## SnZrHf$_2$O$_8$ [Pmm2]
GGA-PBE results
m$_e$*: 0.45 m_e

## Cs$_2$TeCl$_3$Br$_3$ [R3m]
GGA-PBE results
remark: doubtful
m$_e$*: 0.52 m_e

## RbGeBr$_2$I [P4/mmm]
MS2 results
m$_e$*: 0.09 m_e

## 8H-silicon carbide
GGA-PBE results
m$_e$*: 0.38 m_e
observed: SiC (phase not stated): electron mass 0.6 m_e (mean value)